formula	symmetry	system	method	result
La-Pt-Ag compound La$_2$PtAg	P4/mmm	cell parameters taken from Y$_2$PtAg	PBEsol	basal-plane ρλ 7.146 10⁻¹⁶ Ω m²; ρ$_{0λ}$ along c 10.14 10⁻¹⁶ Ω m²
Pt-Zn-Ag compound PtZnAg$_2$	P$\bar{6}$m2	-	r2SCAN	basal-plane ρλ 7.666 10⁻¹⁶ Ω m²; ρ$_{0λ}$ along c 17.59 10⁻¹⁶ Ω m²
Ta	Im$\bar{3}$m	-1.5% (111) biaxial strain	r2SCAN+SOC	basal-plane ρλ 4.318 10⁻¹⁶ Ω m²; ρ$_{0λ}$ along c 4.206 10⁻¹⁶ Ω m²; strain energy 8.156 meV atom⁻¹; average in-plane stress (tensile positive) -4.766 GPa
Mo-Rh-Zn compound MoRh$_2$Zn	I4/mmm	cell parameters taken from TaRh$_2$Zn	r2SCAN	basal-plane ρλ 13.86 10⁻¹⁶ Ω m²; ρ$_{0λ}$ along c 7.129 10⁻¹⁶ Ω m²
PtCu2In	P4/mmm	-	r2SCAN	basal-plane ρλ 8.910 10⁻¹⁶ Ω m²; ρ$_{0λ}$ along c 10.23 10⁻¹⁶ Ω m²
PRh$_4$Si	R$\bar{3}$m	-	PBEsol	basal-plane ρλ 7.924 10⁻¹⁶ Ω m²; ρ$_{0λ}$ along c 7.186 10⁻¹⁶ Ω m²; VRH Poisson's ratio 0.361; polycrystalline longitudinal elastic wave velocity v$_l$ 6.040 km s⁻¹; aggregate shear-wave velocity V$_S$ 2.818 km s⁻¹; Θ$_D$ (elastic) 392.0 K
Pd-Cu-In compound PdCuIn$_2$	P4/mmm	-	r2SCAN	basal-plane ρλ 11.58 10⁻¹⁶ Ω m²; ρ$_{0λ}$ along c 11.18 10⁻¹⁶ Ω m²
HfPt2Cu	P4/mmm	-	r2SCAN	basal-plane ρλ 22.17 10⁻¹⁶ Ω m²; ρ$_{0λ}$ along c 6.600 10⁻¹⁶ Ω m²